PET-OMAD-S (machine-learned potential) run on Ga2Se2Te in I4_1md, No. 109 finished: energy of formation = -0.47 eV per atom
r2SCAN run on Au2CuSiTe4 in I-4, No. 82 finished: energy of formation = -0.07 eV per atom
r2SCAN run on TaMoIr2 in Cmmm, No. 65 finished: energy of formation = -0.49 eV per atom
HSE06+D3(BJ) run on P8SeS3 in P1, No. 1 finished: energy of formation = -0.05 eV per atom
SCAN+rVV10 run on TiNb2WN4 in P3m1, No. 156 finished: energy of formation = -1.26 eV per atom
r2SCAN run on Ca2AgAu5Ga4 in Immm, No. 71 finished: energy of formation = -0.46 eV per atom
rVV10 run on Sr2CuI6 in C2/m finished: energy of formation = -1.49 eV per atom
HSE06 run on BaRhCoP2 in I-4m2 finished: energy of formation = -0.87 eV per atom
PET-MAD-S 1.6 (machine-learned potential) run on WMo2Al in Ama2 finished: energy of formation = -0.18 eV per atom
PBEsol+D3(BJ) run on RbAsTe2 in R3m finished: energy of formation = -0.45 eV per atom
LDA run on ZrPtZnIn in F-43m (remark: doubtful: it includes the strain energy of another functional's geometry) finished: energy of formation = -0.58 eV per atom
SOGGA run on MgGa2S3Se in P1, No. 1 finished: energy of formation = -0.84 eV per atom